## MgCuAs(10-10) slab (P63mc), 17.7 Å film
r²SCAN+rVV10 results
specific surface energy: 1.36 J/m^2

## CoAu2CuSn4(11-20) slab (P3m1), 4.1 Å film
r²SCAN+rVV10 results
remark: doubtful: it includes the strain energy of another functional's geometry
specific surface energy: 1.03 J/m^2

## YCoGe2 (Cmcm), (100) surface, 10.2 Å film
hybrid DFT (HSE06) results
remark: doubtful: it includes the strain energy of another functional's geometry
specific surface energy: 1.55 J/m^2

## LaRuSbO6(11-20) slab (P312), 5.3 Å film
DFT-PBEsol results
remark: doubtful
specific surface energy: 0.88 J/m^2

## IrPTe(010) slab (Pca21), 18.2 Å film
r²SCAN+SOC results
remark: doubtful: it includes the strain energy of another functional's geometry
specific surface energy: 0.81 J/m^2

## MnNi3(0001) slab (P63/mmc), 6.1 Å film
DFT-PBEsol results
specific surface energy: 2.35 J/m^2

## Hf2TiC2 (C2/m), (001) surface, 17.6 Å film
DFT (r2SCAN) results
specific surface energy: 2.18 J/m^2

## TaV2Fe3(110) slab (P4/mmm), 9.9 Å film
DFT-PBEsol results
specific surface energy: 2.93 J/m^2

## Nb2MoNi(110) slab (P4/mmm), 9.1 Å film
MS-PBEl results
remark: doubtful: it includes the strain energy of another functional's geometry
specific surface energy: 2.35 J/m^2

## PtCuAl(11-20) slab (P-3m1), 8.5 Å film
DFT-PBEsol results
specific surface energy: 1.56 J/m^2

## Ga5N2P3(100) slab (Imm2), 5.4 Å film
DFT-PBEsol results
specific surface energy: 0.94 J/m^2

## Fe2Co2Ni(11-20) slab (R3m), 6.2 Å film
MACE-MPA-0 (machine-learned potential) results
specific surface energy: 2.34 J/m^2

## TiAlN2(11-20) slab (R-3m), 8.7 Å film
TM results
remark: doubtful: it includes the strain energy of another functional's geometry
specific surface energy: 3.28 J/m^2

## Ni2Cu4Al(11-20) slab (R3m), 3.8 Å film
PET-OMat-S (machine-learned potential) results
specific surface energy: 1.72 J/m^2

## MoPd5 (Cmmm), (010) surface, 5.8 Å film
DFT (r2SCAN) results
specific surface energy: 1.52 J/m^2

## ScMn2Ga4(101) slab (I4/mmm), 11.9 Å film
MACE-MPA-0 (machine-learned potential) results
specific surface energy: 1.16 J/m^2

## orthorhombic perovskite YGaO3(100) slab, 11.1 Å film
r²SCAN+D3(BJ)-ATM results
specific surface energy: 1.60 J/m^2

## BiGaSe3(010) slab (P21/m), 3.9 Å film
PET-OMAD-S (machine-learned potential) results
specific surface energy: 0.22 J/m^2

## Co6Ga5Ge (Cmmm), (010) surface, 6.0 Å film
DFT (r2SCAN) results
remark: doubtful
specific surface energy: 1.53 J/m^2

## Cu5In(100) slab (Cmmm), 5.7 Å film
r²SCAN+SOC results
specific surface energy: 1.38 J/m^2

## FeNi2 (I41/amd), (001) surface, 10.5 Å film
EAM (force field) results
specific surface energy: 1.80 J/m^2

## Fe2PtPdNi2(101) slab (P4/mmm), 5.1 Å film
DFT (LDA) results
remark: doubtful: it includes the strain energy of another functional's geometry
specific surface energy: 2.73 J/m^2

## TaRh2(001) slab (I41/amd), 12.0 Å film
MACE-MPA-0 (machine-learned potential) results
specific surface energy: 2.53 J/m^2

## Hf2O (Pnnm), (010) surface, 8.5 Å film
LDA (VWN) results
remark: doubtful: it includes the strain energy of another functional's geometry
specific surface energy: 2.82 J/m^2

## BeGeN2(100) slab (Pna21), 5.1 Å film
DFT-PBEsol results
specific surface energy: 1.83 J/m^2

## CaLa2Pd2 (P4/mbm), (100) surface, 11.9 Å film
PET-OMAD-S (machine-learned potential) results
specific surface energy: 0.81 J/m^2

## iron metagermanate clinopyroxene(110) slab, 13.0 Å film
hybrid DFT (HSE06) results
remark: doubtful: it includes the strain energy of another functional's geometry
specific surface energy: 0.73 J/m^2

## WRuGe2(110) slab (Fm-3m), 6.5 Å film
HSEsol+SOC results
remark: doubtful: it includes the strain energy of another functional's geometry
specific surface energy: 1.38 J/m^2

## Pt2SnBi(11-20) slab (P-6m2), 4.2 Å film
optB86b-vdW results
remark: doubtful: it includes the strain energy of another functional's geometry
specific surface energy: 0.76 J/m^2

## Zr3Au(110) slab (P4/mmm), 11.3 Å film
DFT (r2SCAN) results
specific surface energy: 1.69 J/m^2

## TaCo8(110) slab (I4/mmm), 10.6 Å film
DFT (LDA) results
remark: doubtful: it includes the strain energy of another functional's geometry
specific surface energy: 3.60 J/m^2

## YWN3(001) slab (Cmcm), 9.0 Å film
r²SCAN+rVV10+SOC results
remark: doubtful: it includes the strain energy of another functional's geometry
specific surface energy: 1.52 J/m^2